{"formula": "N-terminated rock-salt TaN(111) / C11b MoSi2(110) junction", "case": "stacking from bottom to top, 7:3 coincidence cell, strain ≤ 2.6%, close-packed rows rotated by 19° from one crystal to the next", "xc": "PBEsol", "remark": "the same calculation in r2SCAN missed its lab check; an idealized interface; a layer is distorted or partly rebuilt; this functional has a lower form; counted to the lower form of the bare face", "adhesion energy of MoSi2 on TaN [J/m²]": 1.21}